Calculated properties

With transition-state theory on rev-vdW-DF2//r2SCAN+rVV10 (no better than guessing on published processes), we obtain for the initial uptake of MoCl5 with no inhibitor on bare Mo(110) versus β-Si3N4(0001) with 6.0 OH and 6.0 NH per nm² (precursor at 10 Pa) (remark: this method missed its lab check on sticking probabilities; first steps on ideal surfaces, not a film's selectivity; the slab has a lower form; this approach missed its lab check on selectivity; uptake on Mo(110) may be too high; uptake on hydroxylated Si3N4 may be too high) a log10 of the uptake rate on Mo(110) over that on hydroxylated Si3N4 (250 °C) of 6.5, a log10 of the uptake rate on Mo(110) over that on hydroxylated Si3N4 (400 °C) of 6.0 and a log10 of the uptake rate on Mo(110) over that on hydroxylated Si3N4 (550 °C) of 5.7.